LaYGa2 in P4/mmm, (1 1 0) surface, film 5.1 angstroms in thickness by HSE06 → work function φ 3.00 eV